Calculated properties

Formula; System; Functional; Remark; Cu–H bond length [angstrom]; Smallest bond length d(Cu–Cu) [angstrom]; max. Cu-Cu bond distance [angstrom]
bare Cu(111); "surface Cu atom (bonded to H and 9 Cu; level with the adsorbate-free surface's top heavy atom; one of 2 alike) beside the adsorbed product of the step OH* → O* + H* (earlier: OH is adsorbed alone), coverage 1.14 per nm²"; r²SCAN+rVV10; the product may have lower forms; 1.71; 2.47; 2.55